Simulation summary

formula & symmetry & theory & remark & result \\
\hline
hcp Rh & P6$_{3}$/mmc & r²SCAN & - & Rh 4d projected DOS at the Fermi level (states/eV per Rh atom) 1.52 \\
strontium palladium silicide SrPdSi & P2$_{1}$3 & r²SCAN & - & cell volume per atom 23.2 Å³ per atom \\
intermetallic Sc$_{5}$MgPt$_{4}$ & P4/mmm & r²SCAN & - & E$_{form}$ -1.06 eV per atom \\
sodium cadmium oxide Na$_{6}$CdO$_{4}$ & P4$_{2}$/nmc & r²SCAN & - & cell volume per atom 14.4 Å³ per atom \\
intermetallic SrLaPt$_{4}$ & F$\bar{4}$3m & r²SCAN & - & interband ε$_{2}$ at 0.5 eV 32; interband ε$_{2}$ at 0.75 eV 28; interband ε$_{2}$ at 1 eV 43; interband ε$_{2}$ at 1.25 eV 28; interband ε$_{2}$ at 1.5 eV 25; interband ε$_{2}$ at 2 eV 22 \\
intermetallic BaCaAg$_{2}$Au$_{2}$ & P$\bar{3}$m1 & r²SCAN & metallic, and in good metals electrons carry most of the heat & κ$_{el}$ at 300 K from the Wiedemann–Franz relation 45 W/mK; ratio of bulk modulus to shear modulus 2.79; P-wave velocity V$_{P}$ 3.03 km/s; v$_{t}$ 1.49 km/s; average speed of sound 1.68 km/s; θ$_{D}$ 169 K; minimal lattice thermal conductivity (k$_{min}$) 0.38 W/mK \\
Ba2Cu3Zn & Fmmm & r²SCAN & - & reflectivity at 450 nm 48 %; reflectivity at 550 nm 56 %; reflectivity at 633 nm 60 %; reflectivity at 650 nm 61 % \\
strontium iridium platinum silicide Sr$_{2}$IrPt$_{3}$Si$_{4}$ & P$\bar{4}$m2 & r²SCAN & - & bulk modulus 131 GPa \\